Simulation summary

According to PET-OMAD-S (machine-learned potential), a neutral La antisite on the Sr site (La_Sr) in SrLaSi3 (space group Cmcm) (30-atom simulation cell, with respect to the elemental phases) has a formation energy of -0.70 eV.
According to DFT-HSE06, the neutral S vacancy (V_S) (site 2 of 2) in Cd5S3Se2 (space group C2) (30-atom simulation cell, with respect to the elemental phases) has a formation energy of 3.03 eV.